G0W0 from r2SCAN + r2SCAN+rVV10 relaxation energies gives a substitutional Pt impurity at the Mo site in rhombohedral molybdenum disulfide (remark: spin-orbit coupling matters here, and is left out; less sure for a partly filled d or f shell; a charge may not be stable; not converged with the cell's size; not checked against measurements) a (-1/-2) CTL above the VBM of 1.24 eV.

HSE06 predicts that a substitutional Co impurity at the Ta site in B-tantalum pentoxide in C2/c (remark: less sure for a partly filled d or f shell; an unsure finite-size correction; the host's gap is unsure; this method missed its lab check) has a (+6/+4) CTL above the VBM of 0.71 eV and a (+6/+4) CTL below the CBM of 4.04 eV.

r2SCAN with HSE06 band edges predicts that a substitutional Re impurity at the Zn site in zinc orthostannate in P4_122 (on the 4a site with 6 O neighbours at a mean 2.13 Å) (remark: spin-orbit coupling matters here, and is left out; less sure for a partly filled d or f shell; an unsure finite-size correction; the host's gap may be too narrow) has a (+4/+3) CTL above the VBM of 0.62 eV, a (+4/+3) CTL below the CBM of 2.65 eV, a (+3/+2) CTL above the VBM of 1.11 eV and a (+3/+2) CTL below the CBM of 2.16 eV.

r2SCAN predicts that a substitutional La impurity at the Zr site in ordered Hf0.5Zr0.5O2 in Pc (net spin 2 μB at charge +1 and 1 μB at charge 0) (remark: the same atoms are lower as another defect; one charge would lose its carrier to a band; the host itself traps this carrier about as well; this method missed its lab check) has a (+1/0) CTL above the VBM of -0.05 eV and a (+1/0) CTL below the CBM of 4.52 eV.

DD-RSH-CAM predicts that Fe at an interstitial site in Al7BN8 in Cm (an ordered alloy) (remark: a lower state may be missing; less sure for a partly filled d or f shell; this method missed its lab check) has a (-1/-2) CTL above the VBM of 4.68 eV and a (-1/-2) CTL below the CBM of 1.21 eV.

HSE06 gives a substitutional W impurity at the Pb site in rock-salt lead selenide in Fm-3m (remark: spin-orbit coupling matters here, and is left out; less sure for a partly filled d or f shell; a charge may not be stable; this method missed its lab check) a (+4/+3) CTL above the VBM of 0.13 eV, a (+4/+3) CTL below the CBM of 0.59 eV, a (+3/+2) CTL above the VBM of 0.15 eV, a (+3/+2) CTL below the CBM of 0.57 eV, a (+2/+1) CTL above the VBM of 0.34 eV and a (+2/+1) CTL below the CBM of 0.38 eV.

G0W0 from r2SCAN + r2SCAN relaxation energies predicts that Pd on Ba's site in rhombohedral BaTiO3 in R3m (remark: less sure for a partly filled d or f shell; a charge may not be stable; the host's gap is unsure; not converged with the cell's size; not checked against measurements) has a (+2/+1) CTL above the VBM of 0.97 eV and a (+1/0) CTL above the VBM of 1.18 eV.

r2SCAN predicts that a complex of a substitutional C impurity at the O site and a substitutional Mo impurity at the In site in bixbyite indium oxide (in its lowest form at each charge) (remark: its two charges lie on unlike sites or axes; not checked against measurements) has a (+3/+1) CTL above the VBM of 1.01 eV, a pressure derivative of the (+3/+1) level position above the valence-band maximum of -20 meV/GPa and a pressure coefficient of the energy separation from the (+3/+1) level up to the CBM of 53 meV/GPa.

r2SCAN gives Al on Si's site next to interstitial C in 4H-SiC in P63mc (in its lowest form at each charge) (remark: not checked against measurements) a (0/-1) CTL above the VBM of 1.62 eV, a pressure derivative of the (0/-1) level position above the valence-band maximum of 2 meV/GPa and a pressure coefficient of the energy separation from the (0/-1) level up to the CBM of 0 meV/GPa.

r2SCAN+rVV10 with HSE06 band edges gives Rh on As's site in monoclinic As2Se3 in P21/c (on the 4e site with 3 Se neighbours at a mean 2.42 Å) (remark: less sure for a partly filled d or f shell) a (0/-1) CTL above the VBM of 1.43 eV and a (0/-1) CTL below the CBM of 0.57 eV.

DD-r2SCAN predicts that a substitutional Pd impurity at the Zr site in monoclinic zirconia (net spin 2 μB at charge +2 and 1 μB at charge +1, in a metastable form at charge +2) (remark: the same atoms are lower as another defect; the host itself traps this carrier about as well) has a (+2/+1) CTL above the VBM of 0.66 eV and a (+2/+1) CTL below the CBM of 5.35 eV.

r2SCAN with HSE06 band edges + a hydrogenic model with r2SCAN's band mass predicts that Li at an interstitial site in ordered Mg0.125Zn0.875Se in F-43m (an ordered alloy) (remark: a lower state may be missing; the host's gap may be too narrow) has a (+1/0) CTL above the VBM of 2.47 eV and a (+1/0) CTL below the CBM of 0.02 eV.